{"compound": "monoclinic Cd4ZnS3Se2", "space_group": "Cm", "method": "r²SCAN", "a [Å]": 13.83, "lattice parameter b [Å]": 4.134, "unit-cell edge length c [Å]": 10.20}
{"compound": "rhombohedral CdAlAsSe", "space_group": "R3m", "system": "gallium atom occupying an aluminum lattice site, substituted fraction x = 1/7", "method": "r²SCAN", "a [Å]": 4.119, "unit-cell edge length c [Å]": 20.76, "avg. dopant–NN distance (4 neighbors) [Å]": 2.481, "atomic volume change ΔΩ/Ω0 [%]": 0.073}
{"compound": "hexagonal Sr2H3NO6", "space_group": "P-62m", "system": "potassium atom occupying a strontium lattice site, substituted fraction x = 1/4", "method": "r²SCAN", "a [Å]": 6.647, "unit-cell edge length c [Å]": 3.601, "avg. dopant–NN distance (15 neighbors) [Å]": 2.833, "atomic volume change ΔΩ/Ω0 [%]": 2.841}
{"compound": "gamma-indium(II) selenide", "system": "manganese atom occupying an indium lattice site (site 2 of 2), substituted fraction x = 1/14", "method": "r2SCAN+D3(BJ)", "a [Å]": 4.038, "unit-cell edge length c [Å]": 24.91, "avg. dopant–NN distance (4 neighbors) [Å]": 2.561, "atomic volume change ΔΩ/Ω0 [%]": -1.181}